First-principles data

Task: estimate the LDA on r2SCAN geometries result for the (111) CTB in indium monoarsenide [No. 216] (rotational twin, p-type, carrier concentration 2×10^20 cm^-3) (remark: not checked against measurements).
Answer: planar fault energy 17.2 mJ/m²

Task: estimate the rev-vdW-DF2//r2SCAN+rVV10 result for the etch step *CuCl + *Cl → CuCl2(g) (the Cu is an adatom, and takes Cl from the terrace) on Cu(100) with a terrace Cl coverage of 5.9 nm⁻² (1.01 nm^2 surface supercell) (remark: not checked against measurements).
Answer: surface reaction energy before product desorption -0.31 eV

Task: estimate the HSE06 result for an interstitial B atom in quartz (silicon(IV) oxide) [No. 154] (ground-state structure at each charge state q) (remark: a doubtful state; not checked against measurements).
Answer: slope of defect formation energy vs. (001) biaxial tensile strain, charge state +3, Fermi level at VBM 51 meV/%, minimum ∂E_form/∂ε over orientations, uniaxial tension along [100] with lateral relaxation, charge state +3, Fermi level at E_v 22 meV/% and max ∂E_form/∂ε for [100] uniaxial stress, tension positive, maximum taken over orientations, charge state q = +3, ε_F = VBM 27 meV/%

Task: estimate the rev-vdW-DF2 result for a single Pd-for-Al substitution in the terminating Al plane of RuAl(100) (remark: this method missed its lab check on pure metals).
Answer: energy to replace one aluminum atom with palladium using the elemental solids as reservoirs 1.16 eV and E_seg (vs. equivalent site 5.8 Å deep, negative when this site is preferred) -1.09 eV

Task: estimate the LAK + Boltzmann transport result for pristine (010) surface of MnP-type RhSi ((1×1) slab) (remark: the same calculation in r2SCAN missed its lab check on pure metals).
Answer: degree of diffuse electron scattering, 1 - p (0 when purely specular) 0.702, current-direction-averaged slope of film resistivity versus inverse thickness per surface, thick-film limit 142.43 μΩ cm nm, surface-scattering contribution to the resistivity–thickness product per surface, thick-film limit, current along [100] 233.71 μΩ cm nm, surface-scattering contribution to the resistivity–thickness product per surface, thick-film limit, current along [001] 50.93 μΩ cm nm, unrelaxed 1 − p, with p the Fuchs specularity parameter (0 for specular reflection) 0.782 and thickness-normalized surface resistivity contribution, Δρ·t per surface, thick film, hypothetical perfectly diffuse surface 202.76 μΩ cm nm

Q: What does r2SCAN+rVV10 on rescaled PBEsol geometries give for the (6 5 -1) facet of molybdenum [No. 229] (non-reconstructed, misoriented from the (110) plane) (remark: not checked against measurements)?
A: The vacuum work function is 4.52 eV.

Q: What does r2SCAN+rVV10 give for the reaction Ti-O + H2O → Ti-OH + H-O of one molecule with one Ti-O bond in TiSi2O6 with an amorphous structure (at one 2.18 Å bond picked for a low transition state and for a low product, with the attacked Ti bonded to 6 O, and the leaving O to 3 Ti at angles of 92° and 98° to the bond, at the transition state) (remark: a learned potential made the glass; other bonds change too)?
A: The imaginary frequency ω_i of the unstable mode in an otherwise rigid glass is 846 cm⁻¹, the separation between the Ti under attack and the departing O is 3.36 Å, the separation between the Ti under attack and the incoming molecule's O is 2.16 Å, the separation of the migrating hydrogen from the molecule-derived oxygen is 1.17 Å and the interatomic distance between the departing O and the migrating H is 1.28 Å.

Q: What does binary-encounter-Bethe (BEB) theory on Hartree-Fock orbitals with an ωB97M-V threshold give for gaseous InMe(OH2) (name: aqua(methyl)indium) (remark: not checked against measurements)?
A: The electron collisional ionisation rate coefficient in a Maxwellian plasma with kT_e = 2 eV is 1.1e-15 m³/s, the electron collisional ionisation rate coefficient in a Maxwellian plasma with kT_e = 3 eV is 5.3e-15 m³/s, the electron collisional ionisation rate coefficient in a Maxwellian plasma with kT_e = 5 eV is 2.3e-14 m³/s and the electron collisional ionisation rate coefficient in a Maxwellian plasma with kT_e = 10 eV is 8.7e-14 m³/s.

Q: What does PBEsol (partly with r2SCAN force constants) + T-matrix and Boltzmann transport give for a Zr atom occupying a C lattice site in 3C-carborundum (uncharged, Zr shifted off its lattice site, akin to an interstitial next to a vacancy, 1E20 defects per cm³) (remark: the same calculation in r2SCAN missed its lab check; may not be converged in the phonon mesh; from a small supercell, whose images affect the defect strongly)?
A: The lattice contribution to the thermal conductivity at 200 K is 165 W/mK, the lattice contribution to the thermal conductivity at 400 K is 109 W/mK and the lattice contribution to the thermal conductivity at 600 K is 84.4 W/mK.

Task: estimate the HSE06 ΔSCF on r2SCAN+rVV10 geometries result for an S atom (bonded to H and C, and to Hf of the surface) of intact adsorbed PhSH on amorphous HfO2 surface at a coverage of 6.7 OH per nm² (adsorbate coverage of 0.84 per nm²) (remark: its lab check passed, but had no case like this; one small patch, and a learned potential made the glass).
Answer: BE(S 2p3/2) relative to E_vac of the surface prior to adsorption (single-line experimental calibration) 168.80 eV

Task: estimate the a collision-limit estimate on ωB97M-V//PBE0-D3(BJ) with Lindemann falloff result for the gas-phase reaction Ni(dmap)2 → Ni(CH3NCH2CH(CH3)O)(dmap) + CH3 (dmap: 1-dimethylamino-2-propoxide) (remark: not checked against measurements; a ground state's spin is unsure).
Answer: log10 of the upper-bound first-order rate constant (s⁻¹) at 300 °C under 100 Pa of N2 -8.2

Q: What does RPBE//rev-vdW-DF2 give for the reaction CH2NH2* → CH2NH* + H* on N-terminated ε-TaN(10-11) (remark: not checked against measurements)?
A: The Δ_rE for separately adsorbed species is -1.11 eV.